First-principles data

- Al vacancy near the interface of a Si<sub>3</sub>N<sub>4</sub> layer on the polar faces of Al<sub>0.25</sub>Ga<sub>0.75</sub>N, 5.8 Å into the Al0.25Ga0.75N from interface 1, the metal face, (0001), of Al0.25Ga0.75N against Si3N4, at a site bonded to 4 N: HSE06 (remark: one site in one model; a metastable level; the defect moves or rebonds away from this site; this method missed its lab check; includes rebonding) vertical charge transition level above the Al<sub>0.25</sub>Ga<sub>0.75</sub>N VBM (charge +1 → 0) 2.93 eV, relaxation energy after the vertical transition from charge +1 to 0 1.88 eV, vertical charge transition level above the Al<sub>0.25</sub>Ga<sub>0.75</sub>N VBM (charge 0 → +1) 0.52 eV, relaxation energy after the vertical transition from charge 0 to +1 0.52 eV, ΔQ (+1/0) 10.5 amu^½ Å
- O_i near the Al<sub>2</sub>O<sub>3</sub>/Al<sub>0.25</sub>Ga<sub>0.75</sub>N(0001) interface, 4.8 Å into the Al0.25Ga0.75N from interface 1, the Ga face, (0001), of Al0.25Ga0.75N against Al2O3, bonded to 2 Al + 2 Ga at charge +2, bonded to 3 Al at charge -2: HSE06 (remark: one site in one model; a metastable level; includes a wider rearrangement of the stack; the defect moves or rebonds away from this site; this method missed its lab check; includes rebonding) vertical charge transition level above the Al<sub>0.25</sub>Ga<sub>0.75</sub>N VBM (charge +1 → 0) 2.76 eV, relaxation energy after the vertical transition from charge +1 to 0 1.80 eV, ΔQ (+1/0) 36.6 amu^½ Å
- Al vacancy near the interface of a SiO<sub>2</sub> layer on the polar faces of Al<sub>0.25</sub>Ga<sub>0.75</sub>N, 5.9 Å into the Al0.25Ga0.75N from interface 1, the metal face, (0001), of Al0.25Ga0.75N against SiO2, at a site bonded to 4 N: HSE06 (remark: one site in one model; not converged with the cell's size; an unsure charge correction; this method missed its lab check) vertical charge transition level above the Al<sub>0.25</sub>Ga<sub>0.75</sub>N VBM (charge -2 → -3) 2.92 eV, relaxation energy after the vertical transition from charge -2 to -3 0.77 eV, vertical charge transition level above the Al<sub>0.25</sub>Ga<sub>0.75</sub>N VBM (charge -3 → -2) 1.55 eV, relaxation energy after the vertical transition from charge -3 to -2 0.59 eV, ΔQ (-2/-3) 2.1 amu^½ Å